formula	space group	system	functional	density of states within about 0.2 eV of the Fermi level [states/eV per atom]
(0 0 1)-oriented Ge₆NbTi₂ surface	#21	6.7 Å thick	DFT-r2SCAN	0.919